Compound, Space group, Method, Remark, Energy of mixing from ZrTiS4 and ZrTiSe4 in the P2/m structure [meV/atom]
TiZrSe2S2, P2/m, rVV10, doubtful: the cell and its end members may not have kept one structure, 11.17